Calculated properties

GGA-PBE predicts that KMnH3 (space group Pm-3m) (no spin) (remark: doubtful: it includes the strain energy of another functional's geometry) has an energy relative to the ferromagnetic start of 1432 meV per Mn atom.